Computed values

indium monotelluride-II / r2SCAN+D3(BJ) / bulk modulus B 49 GPa; vs expt.: bulk modulus 69.7 GPa (6-coordinate)
HfNbTiO6 (space group Imm2) / DFT-PBE / atomic volume 10.3 A^3/atom
Fe3MnPd2Pt2 (space group P4mm), -2.4% uniaxial deformation along [001] / DFT-PBE / average Poisson strain 0.957 %
In3PSb2 (space group P3m1) / DFT-r2SCAN / enthalpy of formation -0.23 eV per atom
AuRbSe (space group Cmcm), applied [001]–[010] shear of +3% / DFT-PBE / relative permittivity ε_r (electronic contribution, averaged over directions) 4.425 / directionally averaged long-wavelength refractive index 2.103
HfO6SnSr2 (space group P4/mmm), at 5 gigapascals / mBJ / theoretical smallest direct gap 4.853 eV
Cs2SnGeBr6 (space group P4/m), +2.4% biaxial strain in the (100) plane / DFT-r2SCAN / m_e* 0.13 m0
Mo2S3 (space group P21/m), +1.2% biaxial strain in the (100) plane / PET-OMat-S (machine-learned potential) / ΔE vs. the undeformed cell 2.424 meV/atom / mean biaxial stress (tension positive) 1.875 GPa
RbKDy2S4 (space group C2/m), -1% biaxial strain in the (001) plane / DFT-PBE / DOS within ~0.2 eV of E_F 1.204 states/eV per atom / spin polarization near E_F -100 % / maximum local spin moment 4.814 μ_B / ΔE vs. the undeformed cell 1.517 meV/atom / mean biaxial stress (tension positive) -0.919 GPa
ReSSe (space group P-3m1), +2% biaxial strain in the (0001) plane / DFT (LDA) / DOS within ~0.2 eV of E_F 0.692 states/eV per atom
lanthanum orthoantimonate (space group Cmc21) / SevenNet-l3i5 (machine-learned potential) (remark: without LO-TO splitting) / highest-frequency Γ mode without LO–TO splitting 707 cm^-1
HfNbO8Ti2 (space group Pmmm), at 16 gigapascals / DFT-PBEsol / DOS within ~0.4 eV of E_F 0.363 states/eV per atom
ZnCuSi (space group P-62m) / SevenNet-0 (machine-learned potential) / bulk modulus B 113 GPa
CN3Nb2Ti2 (space group Pmmm), (100) biaxial strain, ε = +2% / PET-OMAD-S (machine-learned potential) / ΔE vs. the undeformed cell 13.30 meV/atom / mean biaxial stress (tension positive) 10.24 GPa
palladium disulfide (space group Pbca), (010) biaxial strain, ε = +1.6% / DFT-r2SCAN / DOS within ~0.4 eV of E_F 0.154 states/eV per atom
L21 AlRu2Ti / DFT (LDA) / atomic volume 13.4 A^3/atom
Au5Cu3Sn8 (space group C2/m), (001) biaxial strain, ε = +1.5% / MACE-MPA-0 (machine-learned potential) / ΔE vs. the undeformed cell 2.277 meV/atom / mean biaxial stress (tension positive) 1.076 GPa
Fe2O6SrTi (space group P4/mmm) / LAK / DOS within ~0.2 eV of E_F 0.300 states/eV per atom / spin polarization near E_F 19.73 % / maximum local spin moment 3.714 μ_B
Ba2NbO6Ti (space group P4/mmm) / MACE-MPA-0 (machine-learned potential) / atomic volume 13.8 A^3/atom
K3Fe2Cl7 (space group I4/mmm) / PET-OMat-S (machine-learned potential) / enthalpy of formation -1.48 eV per atom
AlCu2GaS4 (space group I-4), +2.25% (001) biaxial strain, out-of-plane dimension fixed / DFT-PBE / mean NN distance 2.334 Å / minimum distance from S to its nearest neighbors 2.314 Å
TiMo (space group Cmmm), -0.5% uniaxial strain along [010] / SevenNet-l3i5 (machine-learned potential) / min. optical phonon freq. at Γ (imag. as negative) 109.0 cm^-1
Cs2SnICl5 (space group I4mm), +3% biaxial strain in the (100) plane, other dimensions held / PET-MAD-S 1.6 (machine-learned potential) / ΔE vs. the undeformed cell 4.619 meV/atom / mean biaxial stress (tension positive) 0.658 GPa
Al4CdO7 (space group C2/c), +2.4% uniaxial deformation along [100] / DFT-r2SCAN / maximum first-shell bond length around aluminum 1.807 Å / average Poisson strain -0.755 %